wurtzite gallium nitride, calcium-boron pair (Ca(Ga)–B(Ga)), charge 0, spin 1/2, about Cs symmetry, nucleus: Ga with 4 N at 1.92 to 2.02 Å, 5.25 Å from the atom with the most spin, mean of 2 alike
functional: r2SCAN on HSE06 geometries
remark: the isotropic part lacks core polarization; in a test radical the isotropic part was over 25% off the all-electron value
gallium-69 contact hyperfine constant: -10.7 MHz
⁶⁹Ga anisotropic hyperfine parameter b (A∥ = a + 2b): 0.77 MHz